{"formula": "NbGeC2", "sg": "P3m1", "case": "(0001) in-plane biaxial strain of -1%", "xc": "r2SCAN meta-GGA", "strain along the (0001) plane normal [%]": 0.576}
{"formula": "GeSn8C", "sg": "R3m", "case": "pressure: 0.5 GPa", "xc": "r2SCAN meta-GGA", "electronic density of states near the Fermi level (within about 0.2 eV) [states/eV per atom]": 0.203}